With r2SCAN meta-GGA, we obtain for MgTiN2 in No. 62 a strongest infrared line of 118 cm-1, a strongest infrared line's intensity of 2474 km/mol, a total infrared intensity of 7562 km/mol and a highest polar longitudinal frequency of 825 cm-1.
With PBEsol+U, we obtain for BaCu3O4 in No. 65 a strongest infrared line of 523 cm-1, a strongest infrared line's intensity of 1812 km/mol, a total infrared intensity of 4148 km/mol and a highest polar longitudinal frequency of 611 cm-1.
With r2SCAN+rVV10 and r2SCAN, we obtain for Hg2O(NO3) in P21/c a strongest infrared line of 1285 cm-1, a strongest infrared line's intensity of 1006 km/mol, a total infrared intensity of 3446 km/mol and a highest polar longitudinal frequency of 1417 cm-1.
Calculations on sodium nitrite in No. 44 with r2SCAN meta-GGA yield a strongest infrared line of 1247 cm-1, a strongest infrared line's intensity of 973 km/mol, a total infrared intensity of 1253 km/mol and a highest polar longitudinal frequency of 1385 cm-1.
Calculations on Mn(H2SO4)2(HSO4)2 in No. 14 with r2SCAN+U+rVV10 and HSE06 yield a strongest infrared line of 2892 cm-1, a strongest infrared line's intensity of 10051 km/mol, a total infrared intensity of 33347 km/mol and a highest polar longitudinal frequency of 3166 cm-1.
With r2SCAN meta-GGA, we obtain for Cs2NaVO4 in No. 11 a strongest infrared line of 787 cm-1, a strongest infrared line's intensity of 954 km/mol, a total infrared intensity of 3454 km/mol and a highest polar longitudinal frequency of 876 cm-1.
Calculations on tungsten ditelluride in No. 187 with r2SCAN+rVV10 and r2SCAN yield a strongest infrared line of 200 cm-1, a strongest infrared line's intensity of 92.1 km/mol, a total infrared intensity of 124 km/mol and a highest polar longitudinal frequency of 247 cm-1.
Calculations on CrH2P3O10·2H2O in No. 13 with r2SCAN+U+rVV10 and HSE06 yield a strongest infrared line of 2305 cm-1, a strongest infrared line's intensity of 4745 km/mol, a total infrared intensity of 24525 km/mol and a highest polar longitudinal frequency of 3754 cm-1.
Calculations on magnesium pyrovanadate in No. 12 with r2SCAN meta-GGA yield a strongest infrared line of 644 cm-1, a strongest infrared line's intensity of 2964 km/mol, a total infrared intensity of 13729 km/mol and a highest polar longitudinal frequency of 1032 cm-1.
Calculations on Ca2BN2Cl in No. 62 with r2SCAN meta-GGA yield a strongest infrared line of 1716 cm-1, a strongest infrared line's intensity of 1965 km/mol, a total infrared intensity of 4405 km/mol and a highest polar longitudinal frequency of 1791 cm-1.
With r2SCAN meta-GGA, we obtain for lithium peroxide in No. 187 a strongest infrared line of 535 cm-1, a strongest infrared line's intensity of 490 km/mol, a total infrared intensity of 1318 km/mol and a highest polar longitudinal frequency of 715 cm-1.
With r2SCAN+U and HSE06, we obtain for Ca3Fe3SbSi2O14 in No. 150 a strongest infrared line of 849 cm-1, a strongest infrared line's intensity of 2720 km/mol, a total infrared intensity of 17014 km/mol and a highest polar longitudinal frequency of 1018 cm-1.